Calculated properties

Compound, Space group, Case, experiment, Method, Remark, Surface energy [J/m²]
wurtzite cadmium(II) oxide, -, "(112̄0) surface, 7.3 Å film", "CdO (Fm-3m): mean surface energy 0.5 J/m² (rough surface enthalpy from heat of dissolution of powder, heat of solution calorimetry)", PBE+D3, doubtful: it includes the strain energy of another functional's geometry, 1.01
Sr, Fm-3m, "(001) surface, 18.0 Å film", -, revPBE, doubtful: it includes the strain energy of another functional's geometry, 0.31
MgZnSe2, P63mc, "(10-10) surface, 3.6 Å film", -, DFT-PBE, -, 0.28
LuSc2N3, P-3m1, "(10-10) surface, 11.2 Å film", -, DFT-PBE, doubtful: it includes the strain energy of another functional's geometry, 3.21
ilmenite-type magnesium metastannate, -, "(0001) surface, 4.6 Å film", -, DFT (LDA), -, 1.12
cubic indium(III) phosphide, F4̄3m, "(110) surface, 6.2 Å film", "surface energy 0.86 J/m² (single crystal, (110) face, indentation bend fracture)", PBE+D4, doubtful: it includes the strain energy of another functional's geometry, 0.85
rock-salt niobium(IV) carbide, -, "(110) surface, 12.6 Å film", NbC (Fm-3m): mean surface energy 2.35 J/m², RPBE, doubtful: it includes the strain energy of another functional's geometry, 2.84
Ca₂ZnSn, Amm2, "(010) surface, 6.5 Å film", -, DFT (LDA), doubtful: it includes the strain energy of another functional's geometry, 0.75
Pb2STe, R-3m, "(11-20) surface, 8.7 Å film", -, DFT (LDA), doubtful: it includes the strain energy of another functional's geometry, 0.42
tetragonal strontium titanium oxide, -, "(100) surface, 5.6 Å film", -, CHGNet 0.3.0 (machine-learned potential), -, 0.68
Zr₃Ga₂, P4/mbm, "(100) surface, 3.6 Å film", -, DFT-PBEsol, -, 2.21
Li₂HCl, R3̄m, "(112̄0) surface, 15.0 Å film", -, DFT-r2SCAN, -, 0.28
LaRhGe₃, I4mm, "(100) surface, 6.6 Å film", -, DFT-r2SCAN, -, 1.03
B20 rhodium silicide, -, "(001) surface, 4.7 Å film", -, CHGNet 0.3.0+D3(BJ) (machine-learned potential), -, 1.29
α-quartz SiO2, P3121, "(0001) surface, 9.1 Å film", "SiO2 (quartz, P3121): mean surface energy 0.78 J/m² (powder)", DFT-PBEsol, -, 2.38
Zn5Se2Te3, R3m, "(11-20) surface, 8.4 Å film", -, DFT-PBE, doubtful: it includes the strain energy of another functional's geometry, 0.19
Si₅C, Imm2, "(100) surface, 7.1 Å film", -, DFT-PBE, doubtful: it includes the strain energy of another functional's geometry, 1.29
HfZr2N3, P-3m1, "(10-10) surface, 11.1 Å film", -, DFT-PBE, doubtful: it includes the strain energy of another functional's geometry, 2.56
ordered W₀.₅Mo₀.₅, Cmmm, "(010) surface, 9.0 Å film", -, PET-MAD-S 1.6 (machine-learned potential), -, 3.25
ordered HgS₀.₅Se₀.₅, P3m1, "(112̄0) surface, 6.4 Å film", -, PBE+D3, doubtful: it includes the strain energy of another functional's geometry, 0.32
ordered Sb₀.₅PAs₀.₅Ga, Imm2, "(100) surface, 5.9 Å film", -, DFT-PBEsol, doubtful: it includes the strain energy of another functional's geometry, 0.76
AuAg3, R-3m, "(11-20) surface, 8.6 Å film", -, BLYP, doubtful: it includes the strain energy of another functional's geometry, 0.66
WCu, P4/mmm, "(110) surface, 14.9 Å film", -, PET-OMAD-S (machine-learned potential), -, 2.72
B27 titanium monosilicide, -, "(100) surface, 9.7 Å film", -, DFT-PBEsol, -, 2.60